DFT results

Calculations on Al4 O12 Si3 (Pnma) with HSE06 yield a calculated minimum direct band gap of 7.13 eV, a mass density of 3.13 g/cm³ and an energy relative to competing phases of 113 meV/atom.